Computed values

quartz (silicon dioxide) [P3221, #154], F–P defect pair (FO–PSi), charge -1, spin 1/2, about C1 symmetry, nucleus: F with 1 Si at 1.69 Å, part of the defect, 2.64 Å from the atom with the most spin / HSE06 (remark: this charge is never the stable one; in a test radical the isotropic part was over 25% off the all-electron value) / isotropic ¹⁹F hyperfine coupling a: 151 MHz / axial ¹⁹F hyperfine coupling b (A∥ = a + 2b): 65.8 MHz
hafnia [Pca21, #29], F-on-O substitution (FO), charge 0, spin 1/2, on the O site with 3 Hf at a mean 2.10 Å, about C1 symmetry, nucleus: F with 3 Hf at 2.19 to 2.28 Å and 1 O at 2.49 Å, part of the defect, 2.19 Å from the atom with the most spin / DD-PBE0 on HSE06 geometries (remark: this charge is never the stable one; the electron may be partly the host's own) / isotropic ¹⁹F hyperfine coupling a: -3.92 MHz / axial ¹⁹F hyperfine coupling b (A∥ = a + 2b): 3.25 MHz / net spin on the atom (in its Voronoi cell): 0.008 electrons